DFT results

When [Y(H3SiO4)(OH)(H2O)6]+ (solvent: water) (square antiprismatic, singlet, ligand bound by 1 O, protonated at O ×3; ligand, in any protonation state: silicate) is calculated with ωB97M-V/SMD//B3LYP-D4 with no outer waters, the E(HOMO) is -10.338 eV, the lowest unoccupied MO energy (orbital may be spatially diffuse) is 0.393 eV, the solvation energy ΔE_solv in implicit solvent is -427.7 kJ/mol and the molecular dipole moment referenced to the center of mass is 18.42 D.
When [Bi(NH2OH)(OH)(H2O)6]²⁺ dissolved in water (distorted dodecahedral, singlet, ligand bound by 1 amine N, protonated at O on N; ligand, in any protonation state: hydroxylamine) is calculated with ωB97M-V/SMD//B3LYP-D4 with no outer waters, the E(HOMO) is -10.510 eV, the lowest unoccupied MO energy (orbital may be spatially diffuse) is 0.436 eV, the solvation energy ΔE_solv in implicit solvent is -920.7 kJ/mol and the molecular dipole moment referenced to the center of mass is 7.98 D.
We ran ωB97M-V/SMD//B3LYP-D4 with no outer waters on aqueous [Ru(NH3)4(H2O)2]⁴⁺ (octahedral, triplet) and found that its E(HOMO) is -12.661 eV, its lowest unoccupied MO energy (orbital may be spatially diffuse) is -3.787 eV, its solvation energy ΔE_solv in implicit solvent is -3294.8 kJ/mol and its molecular dipole moment referenced to the center of mass is 0.63 D.
We ran ωB97M-V/SMD//B3LYP-D4 with no outer waters on [Sn(C2H7O7P2)(H2O)4]+ (solvent: water) (roughly square pyramidal, singlet, ligand bound by 1 phosphoryl O, protonated at alcohol O and phosphoryl O ×3; ligand, in any protonation state: 1-hydroxyethane-1,1-diphosphonate) and found that its E(HOMO) is -9.902 eV, its lowest unoccupied MO energy (orbital may be spatially diffuse) is 0.530 eV, its solvation energy ΔE_solv in implicit solvent is -403.1 kJ/mol and its molecular dipole moment referenced to the center of mass is 23.96 D.
When [Fe(C6H9N3O2)(OH)(H2O)3]²⁺ dissolved in water (octahedral, sextet, ligand bound by 1 carboxyl O and 1 ring N, protonated at amine N and ring N; ligand, in any protonation state: L-histidinate) is calculated with ωB97M-V/SMD//B3LYP-D4 with no outer waters, the E(HOMO) is -9.387 eV, the lowest unoccupied MO energy (orbital may be spatially diffuse) is -1.284 eV, the solvation energy ΔE_solv in implicit solvent is -808.0 kJ/mol and the molecular dipole moment referenced to the center of mass is 9.31 D.
We ran ωB97M-V/SMD//B3LYP-D4 with no outer waters on [Mn(C4H3O6)(H2O)3]⁻ dissolved in water (octahedral, sextet, ligand bound by 1 alcohol O and 2 carboxyl O, protonated at alcohol O; ligand, in any protonation state: L-tartrate) and found that its E(HOMO) is -8.076 eV, its lowest unoccupied MO energy (orbital may be spatially diffuse) is 0.610 eV, its solvation energy ΔE_solv in implicit solvent is -503.1 kJ/mol and its molecular dipole moment referenced to the center of mass is 25.25 D.
When [Co(C2H6NO)(H2O)4]²⁺ dissolved in water (octahedral, singlet, ligand bound by 1 alcohol O and 1 amine N; ligand, in any protonation state: ethanolamine) is calculated with ωB97M-V/SMD//B3LYP-D4 with no outer waters, the E(HOMO) is -9.890 eV, the lowest unoccupied MO energy (orbital may be spatially diffuse) is -0.381 eV, the solvation energy ΔE_solv in implicit solvent is -922.9 kJ/mol and the molecular dipole moment referenced to the center of mass is 8.08 D.
When [Ti(C6H4O2)2(OH)2]2- (solvent: water) (distorted octahedral, singlet, ligand bound by 4 phenolic O; ligand, in any protonation state: catecholate) is calculated with ωB97M-V/SMD//B3LYP-D4 with no outer waters, the E(HOMO) is -7.264 eV, the lowest unoccupied MO energy (orbital may be spatially diffuse) is 0.855 eV, the solvation energy ΔE_solv in implicit solvent is -736.8 kJ/mol and the molecular dipole moment referenced to the center of mass is 6.53 D.
We ran ωB97M-V/SMD//B3LYP-D4 with no outer waters on aqueous [WOF5(OH)]³⁻ (pentagonal bipyramidal, doublet) and found that its E(HOMO) is -5.699 eV, its lowest unoccupied MO energy (orbital may be spatially diffuse) is 1.231 eV, its solvation energy ΔE_solv in implicit solvent is -1889.3 kJ/mol and its molecular dipole moment referenced to the center of mass is 2.60 D.
When [Ru(C2H4NO2)(OH)3(H2O)] in aqueous solution (octahedral, triplet, ligand bound by 1 amine N and 1 carboxyl O; ligand, in any protonation state: glycinate) is calculated with ωB97M-V/SMD//B3LYP-D4 with no outer waters, the E(HOMO) is -9.787 eV, the lowest unoccupied MO energy (orbital may be spatially diffuse) is -1.080 eV, the solvation energy ΔE_solv in implicit solvent is -175.9 kJ/mol and the magnitude of the dipole moment is 11.51 D.
When [Mn(C2H5O7P2)(OH)(H2O)3]⁻ dissolved in water (octahedral, quintet, ligand bound by 2 phosphoryl O, protonated at alcohol O and phosphoryl O; ligand, in any protonation state: 1-hydroxyethane-1,1-diphosphonate) is calculated with ωB97M-V/SMD//B3LYP-D4 with no outer waters, the E(HOMO) is -9.824 eV, the lowest unoccupied MO energy (orbital may be spatially diffuse) is -0.624 eV, the solvation energy ΔE_solv in implicit solvent is -354.6 kJ/mol and the molecular dipole moment referenced to the center of mass is 12.06 D.
When [Ru(C3H4N2)2(OH)(H2O)3]²⁺ dissolved in water (octahedral, doublet, ligand bound by 2 ring N, protonated at ring N ×2; ligand, in any protonation state: pyrazole) is calculated with ωB97M-V/SMD//B3LYP-D4 with no outer waters, the E(HOMO) is -9.255 eV, the lowest unoccupied MO energy (orbital may be spatially diffuse) is -0.966 eV, the solvation energy ΔE_solv in implicit solvent is -809.9 kJ/mol and the molecular dipole moment referenced to the center of mass is 10.86 D.
When aqueous [FeI2(H2O)4]⁺ (octahedral, sextet) is calculated with ωB97M-V/SMD//B3LYP-D4 with no outer waters, the E(HOMO) is -8.915 eV, the lowest unoccupied MO energy (orbital may be spatially diffuse) is -1.956 eV, the solvation energy ΔE_solv in implicit solvent is -377.1 kJ/mol and the molecular dipole moment referenced to the center of mass is 19.12 D.
We ran ωB97M-V/SMD//B3LYP-D4 with no outer waters on [La(H3SiO4)2(H2O)6]+ (solvent: water) (square antiprismatic, singlet, ligand bound by 2 O, protonated at O ×6; ligand, in any protonation state: silicate) and found that its E(HOMO) is -10.382 eV, its lowest unoccupied MO energy (orbital may be spatially diffuse) is 0.297 eV, its solvation energy ΔE_solv in implicit solvent is -497.0 kJ/mol and its molecular dipole moment referenced to the center of mass is 23.32 D.
We ran ωB97M-V/SMD//B3LYP-D4 with no outer waters on [Cu(NO3)3(H2O)2]⁻ dissolved in water (square pyramidal, doublet, ligand bound by 3 O; ligand, in any protonation state: nitrate) and found that its E(HOMO) is -10.386 eV, its lowest unoccupied MO energy (orbital may be spatially diffuse) is -1.049 eV, its solvation energy ΔE_solv in implicit solvent is -212.2 kJ/mol and its molecular dipole moment referenced to the center of mass is 10.27 D.
When aqueous [Co(C7H6N2)(OH)(H2O)3]⁺ (trigonal bipyramidal, quartet, ligand bound by 1 ring N, protonated at ring N; ligand, in any protonation state: benzimidazole) is calculated with ωB97M-V/SMD//B3LYP-D4 with no outer waters, the E(HOMO) is -8.975 eV, the lowest unoccupied MO energy (orbital may be spatially diffuse) is 0.570 eV, the solvation energy ΔE_solv in implicit solvent is -310.0 kJ/mol and the molecular dipole moment referenced to the center of mass is 8.99 D.
We ran ωB97M-V/SMD//B3LYP-D4 with no outer waters on [Cr(CH3N5)2(OH)2(H2O)2]+ (solvent: water) (octahedral, quartet, ligand bound by 2 ring N, protonated at ring N ×2; ligand, in any protonation state: 5-aminotetrazolate) and found that its E(HOMO) is -9.495 eV, its lowest unoccupied MO energy (orbital may be spatially diffuse) is 0.611 eV, its solvation energy ΔE_solv in implicit solvent is -324.1 kJ/mol and its molecular dipole moment referenced to the center of mass is 14.62 D.